First-principles data

According to DFT-r2SCAN, one sulfur atom captured by a single vacancy in Ta [P4$_2$/mnm] (the lowest of the inequivalent Ta sites, vacancies in equilibrium, under 1 bar each of H2S and H2, if no compound forms) (remark: not checked against measurements; beyond the dilute limit, so only a formal value) has a log₁₀ solubility of S (S/host atomic ratio) at 100 °C of 2.5, a log₁₀ solubility of S (S/host atomic ratio) at 400 °C of 0.0 and a log₁₀ solubility of S (S/host atomic ratio) at 800 °C of -1.0.